[DFT (PBE)] NaAuTe (space group P63/mmc): ΔE_f = -0.54 eV/atom